Computed values

| compound | space group | case | theory | remark | result |
|---|---|---|---|---|---|
| diamond-cubic Ge | Fd-3m | interstitial F next to interstitial O, at the measured lattice, charge -1 | r2SCAN meta-GGA | such values missed their lab check; one k-point can split like atoms by about 0.3 eV | Ge 2p binding energy shift relative to defect-free bulk in the initial-state approximation (single atom 1.5 Å from the defect centre) -0.51 eV; Ge 2p binding energy shift relative to defect-free bulk in the initial-state approximation (single atom 2.0 Å from the defect centre) -0.58 eV; Ge 2p binding energy shift relative to defect-free bulk in the initial-state approximation (single atom 2.8 Å from the defect centre) -0.30 eV; average change in germanium 2p binding energy from its perfect-crystal value for 2 atoms 3.0 Å from the defect center (initial-state approximation) -0.46 eV; Ge 2p binding energy shift relative to defect-free bulk in the initial-state approximation (single atom 3.5 Å from the defect centre) -0.61 eV; average change in germanium 2p binding energy from its perfect-crystal value for 2 atoms 3.6 Å from the defect center (initial-state approximation) -0.39 eV |
| zincblende SiGe | F-43m, #216 | C on the Si site (CSi), chemically ordered alloy, defect charge 0 | r2SCAN meta-GGA | such values missed their lab check; metastable, as the same atoms form a lower defect; one k-point can split like atoms by about 0.3 eV | average change in germanium 2p binding energy from its perfect-crystal value for 4 atoms 2.1 Å from the defect center (initial-state approximation) 0.47 eV; average change in silicon 2p binding energy from its perfect-crystal value for 11 atoms 3.8 Å from the defect center (initial-state approximation) 0.01 eV; average change in germanium 2p binding energy from its perfect-crystal value for 4 atoms 4.6 Å from the defect center (initial-state approximation) -0.06 eV |